crystal  symmetry  case  theory  remark  result
amorphous In-Zn oxide (In:Zn = 5:1)  -  In atom (neighbours O at 2.05, 2.21, 2.23, 2.23, 2.33 and 2.52 Å; nearest metal In at 3.11 Å; 6.82 Å from the defect) at an O vacancy holding one H (charge 0; as H on metal; the missing O was bonded to 3 In and 1 Zn; nearest metals Zn at 2.1 Å, In at 2.1 Å, In at 2.2 Å, In at 2.4 Å and In at 3.4 Å)  HSE06 on r2SCAN geometries  a learned potential made the glass; it may ionize in a larger cell; this form is never the stable one in HSE06  s-orbital spin population in the atom's PAW sphere 0.002 electrons; spin-up minus spin-down p occupancy of the atom's PAW sphere 0.001 electrons; d-orbital spin population in the atom's PAW sphere 0.001 electrons
disilicon dinitride oxide (Si₂N₂O)  Cmc2₁, orthorhombic  hydrogen–fluorine complex (Hᵢ–F_{O}), charge -2, atom: N with 3 Si at 1.69 to 1.90 Å, 2.4 Å from the defect  PBEsol ΔSCF on r2SCAN geometries  such values missed their lab check  N 1s core-electron binding energy shift (ΔCEBE) relative to the pristine lattice -2.26 eV